Formula & Symmetry & Case & Functional & Remark & Result \\
\hline
ordered Cd$_{0.25}$Zn$_{0.75}$O & R$\bar{3}$m & - & MS0 & doubtful: it includes the strain energy of another functional's geometry & formation energy -1.25 eV per atom \\
orthorhombic YPdAl & - & (001) face, 7.7 Å thick layer & r2SCAN meta-GGA & - & work function 3.22 eV \\